First-principles data

PET-OMat-S (machine-learned potential) predicts that TaSi3Ge4 (Pm) (remark: without LO-TO splitting) has a maximum zone-center phonon frequency (no LO-TO splitting) of 426 cm-1.

PBEsol gives MnIrRhSn (Pmmm) (on the lattice of MnCoIrSn) (remark: without LO-TO splitting) a maximum zone-center phonon frequency (no LO-TO splitting) of 264 cm-1.

HSE12 gives Pb4Si3C (P3m1, #156) (remark: without LO-TO splitting) a maximum zone-center phonon frequency (no LO-TO splitting) of 505 cm-1.

optB88-vdW gives PdAuSn (I4mm) a formation energy of -0.15 eV atom⁻¹.

PBEsol gives SnCs2GeF2Br4 (Pm, #6) (remark: doubtful: the cell and its end members may not have kept one structure) a CsSnFBr2–CsGeFBr2 mixing energy (P21/m endmembers as reference) of 1.631 meV atom⁻¹.

PBEsol+DMFT gives L12 TiIr3 (Pm-3m) a largest long-lived d-shell local moment in the paramagnetic state of 0.061 Bohr magnetons, a largest instantaneous d-shell magnetic moment of 1.565 Bohr magnetons and a quasiparticle mass enhancement of 1.015.

r²SCAN gives K2AsBr5 (C2) a mean As-site bond distance (CN = 5) of 2.606 angstrom.

HISS predicts that NiFe5 (P4/mmm, #123) (-3% uniaxial strain along [001]) (remark: not the ground state) has a magnetic moment of 2.61 Bohr magnetons per atom.

vdW-DF3-opt1 gives ZnCuLiMg (F-43m, #216) a mean density of states in a window of roughly ±0.2 eV centred on E_F of 0.308 states/eV per atom and an average v_F of 10.87 10⁵ m/s.

HSE06 gives CuTi2As4 (P-4m2, #115) a computed energy band gap of 0.00 eV.

HSE06 gives VNb2C3 (P-3m1, #164) a C33 of 572.0 GPa, a C44 of 248.2 GPa, a ν (Hill average) of 0.226, a longitudinal sound speed in the polycrystalline material of 9.231 km/s, a polycrystalline shear wave velocity of 5.489 km/s and a Debye temperature from elastic constants of 832.5 K.

PET-OMAD-S (machine-learned potential) gives Al7P2AsSb4 (R3m, #160) (remark: without LO-TO splitting) a maximum zone-center phonon frequency (no LO-TO splitting) of 415 cm-1.

In the lab, unstrained BeO (bromellite, P63mc) shows a highest zone-centre phonon of 1097 cm⁻¹ (Raman). r²SCAN gives wurtzite BeO (P63mc) (+2% biaxial strain in the (10-10) plane) (remark: without LO-TO splitting) a maximum zone-center phonon frequency (no LO-TO splitting) of 871 cm-1.

r²SCAN predicts that Sn2MgBeP4 (I-42m, #121) has an electron band mass of 0.17 m_e.

PET-MAD-S 1.6 (machine-learned potential) gives MoWSi (Pmmn, #59) a lowest ω_opt(Γ) (< 0 if imaginary) of 125.4 cm-1.

PBEsol predicts that AlCuI4 (I-4, #82) (remark: without LO-TO splitting) has a maximum zone-center phonon frequency (no LO-TO splitting) of 322 cm-1.

DD-RSH-CAM gives YLaRbKTe4 (P2/m, #10) (+1.6% biaxial strain in the (001) plane) a computed direct band gap of 2.634 eV.

LDA+U predicts that infinite-layer NiLaO2 (-2.4% biaxial strain in the (001) plane, other dimensions held) (remark: doubtful) has a lowest ω_opt(Γ) (< 0 if imaginary) of 101.2 cm-1.

WC predicts that Na4AuIBrCl (P2/m) (remark: doubtful) has a harmonic average of the effective mass of holes over crystal directions of 0.752 m_e.

r²SCAN gives Al2In4N3P3 (C222, #21) (remark: without LO-TO splitting) a maximum zone-center phonon frequency (no LO-TO splitting) of 557 cm-1.

HSE12s predicts that Ga4AlP2Sb3 (Cm) has a computed energy band gap of 1.12 eV.

HSE06 predicts that Ti5Ga (Cmmm) (+1% uniaxial strain along [001]) has a computed energy band gap of 0.00 eV.

SevenNet-0 (machine-learned potential) gives Mn3BeTe4 (P3m1, #156) (remark: not the ground state) a Voigt–Reuss–Hill shear modulus of 10.53 GPa, an E_VRH of 29.19 GPa, a C11 of 56.96 GPa, a C12 of 34.33 GPa, a C13 of 33.46 GPa and a C33 of 70.69 GPa.

BLYP predicts that Ba2LaTaSe6 (R-3) has a computed energy band gap of 0.86 eV.